r²SCAN+D3(BJ)-ATM run on Cu2ZrF8 (space group I422), (101) surface, 9.4 Å film finished: largest spin moment on one atom = 0.782 μB
rVV10 run on S2Se4Sn2V (space group Cm, monoclinic), freestanding sheet, 2 layers finished: density of states within about 0.2 eV of the Fermi level = 0.384 states/eV per atom, spin polarisation near the Fermi level = 47.30 %, largest spin moment on one atom = 0.816 μB
TM run on Ba2C2Cl (space group C2/c, monoclinic) (remark: doubtful: the average over energy may be far from the value at the Fermi level itself, and can even change the other way) finished: density of states within about 0.4 eV of the Fermi level = 0.361 states/eV per atom
DFT (PBEsol) run on PRu2SiSr (space group I4mm, tetragonal), (100) slab, 6.2 Å film finished: surface energy = 1.95 J/m2
GAM run on PPd8Zn2 (space group P4/mmm, tetragonal), neutral phosphorus monovacancy (V(P)), 44-atom cell finished: density of states within about 0.4 eV of the Fermi level = 0.724 states/eV per atom
HSE06 hybrid DFT run on AgBiW2O8 (silver bismuth tungstate) (space group C2/m, monoclinic), neutral oxygen monovacancy (V(O)) (site 1 of 5), 24-atom cell, from the pure elements (remark: doubtful: it includes the strain energy of another functional's geometry) finished: formation energy = 4.20 eV
HISS run on Ba3IrO6 (space group C2/m, monoclinic), (010) slab, 9.0 Å film (remark: not the ground state; doubtful: the cells may differ in a second way, such as a distortion that only some of them made, so their differences needn't come from the stated change) finished: electron affinity = 3.84 eV
DFT-LDA run on Al2Cs2P2S (space group C2/m, monoclinic), (010) slab, 5.9 Å film finished: ionization energy = 3.77 eV
HSE06 hybrid DFT run on CrIrO8Sc2 (space group Cmmm, orthorhombic), neutral chromium on the scandium site (Cr(Sc)), 24-atom cell (remark: doubtful) finished: net spin moment of the cell = 3 μB, largest spin moment on one atom = 2.190 μB
HSE06 hybrid DFT run on Cd2Se2Te3Zn3 (space group Cm, monoclinic), sulfur dopant on a selenium site (S(Se)) (next to 2 Cd and 2 Zn), 1 in 6 finished: calculated widest gap near the Fermi level = 1.783 eV, calculated gap between filled and empty levels = 1.783 eV
r²SCAN+rVV10 run on Cl4Cs2O2Os (space group I4/mmm, tetragonal) finished: calculated band gap = 1.83 eV
r2SCAN meta-GGA run on B8MgTa3 (space group P6/mmm, hexagonal), silver dopant on a magnesium site (Ag(Mg)), 1 in 4 finished: lattice constant a = 3.073 Å, lattice constant c = 13.72 Å, mean distance from the doped site to its 12 nearest neighbours = 2.599 Å, change in volume per atom = 1.128 %
HSE06 hybrid DFT run on CoNiSi3Zr3 (space group Amm2, orthorhombic), iron dopant on a nickel site (Fe(Ni)), 1 in 6 finished: substitution energy = 1.75 eV
DFT (PBEsol) run on Ir4Ga3Al (space group P4/mmm), neutral H interstitial, 32-atom cell finished: density of states within about 0.4 eV of the Fermi level = 0.295 states/eV per atom
r2SCAN meta-GGA run on Cd2S3Se3Zn4 (space group P3m1, trigonal), tellurium dopant on a sulfur site (Te(S)) (site 1 of 3), 1 in 12 finished: lattice constant a = 4.017 Å, lattice constant c = 20.05 Å, mean distance from the doped site to its 4 nearest neighbours = 2.648 Å, change in volume per atom = 1.591 %
r²SCAN+rVV10 run on Ba2Cu3O5 (space group Immm, orthorhombic) finished: density of states within about 0.2 eV of the Fermi level = 0.290 states/eV per atom
PBEsol+SOC run on orthorhombic copper germanate finished: largest spin moment on one atom = 0.595 μB, largest orbital moment on one atom, in size = 0.038 μB
r²SCAN+D3(BJ) run on NbSe2 (niobium diselenide) (space group P63/mmc, hexagonal) finished: lattice constant a = 3.470 Å, lattice constant c = 25.00 Å; vs measured: a = 3.44, c = 25.24 Å (4H, phase reported at Nb excess x 0.05-0.17)
HSE06 hybrid DFT run on NiSn4 (space group P4/nbm, tetragonal) finished: density of states within about 0.4 eV of the Fermi level = 0.384 states/eV per atom
MS0 run on In2CrTeO8 (space group Cmmm), (010) surface, 6.9 Å film finished: electron affinity = 6.34 eV
DFT (PBEsol) run on Ag7Co9 (space group P3m1, trigonal), ruthenium dopant on a cobalt site (Ru(Co)) (site 2 of 9), 3.7% Ru finished: density of states within about 0.4 eV of the Fermi level = 0.850 states/eV per atom, spin polarisation near the Fermi level = -55.87 %, net spin moment of the cell = 43.6 μB, largest spin moment on one atom = 1.768 μB
SG4 run on PdY3Zn2 (space group P4/mmm, tetragonal), (110) slab, 9.9 Å film finished: density of states within about 0.2 eV of the Fermi level = 0.855 states/eV per atom
HSE06 hybrid DFT run on Co2NbSb2Sc (space group Pmn21, orthorhombic), neutral cobalt on the scandium site (Co(Sc)), 24-atom cell finished: calculated widest gap near the Fermi level = 0.913 eV, calculated gap between filled and empty levels = 0.913 eV, net spin moment of the cell = 4 μB, largest spin moment on one atom = 2.193 μB
HSE06 hybrid DFT run on Al2Au7Mg (space group I4/mmm, tetragonal), (110) slab, 8.5 Å film finished: density of states within about 0.2 eV of the Fermi level = 0.244 states/eV per atom
OFR2 run on cubic CaZrF6 (space group Fm-3m), (110) surface, 12.0 Å film finished: electron affinity = 2.73 eV
r2SCAN meta-GGA run on Ge4Si5Sn3 (space group Pm, monoclinic) finished: lattice constant a = 7.108 Å, lattice constant b = 4.102 Å, lattice constant c = 10.05 Å
r²SCAN+SOC run on In5Ir2 (space group C2/c, monoclinic), (001) slab, 11.4 Å film finished: density of states within about 0.2 eV of the Fermi level = 0.343 states/eV per atom
DFT (PBEsol) run on CGe3Si5Sn (space group Cm, monoclinic) finished: formation energy = 0.24 eV/atom
r²SCAN+SOC run on Nb4InGaC2 (space group P-6m2), neutral Nb interstitial, 32-atom cell, from the pure elements (remark: doubtful: it includes the strain energy of another functional's geometry) finished: formation energy = 1.73 eV
MS0 run on B2 rhodium aluminide (space group Pm-3m, cubic), germanium dopant on a rhodium site (Ge(Rh)), 1 in 32 finished: density of states within about 0.4 eV of the Fermi level = 0.296 states/eV per atom
DFT (PBEsol) run on CuGePS (space group R3m, rhombohedral), (11-20) slab, 9.3 Å film finished: surface energy = 0.69 J/m2
HSE06+D3(BJ) run on Ga3In5S4Se4 (space group P1, triclinic), bromine dopant on a selenium site (Br(Se)) (site 2 of 4), 1 in 8 (remark: doubtful: it includes the strain energy of another functional's geometry) finished: substitution energy = 1.27 eV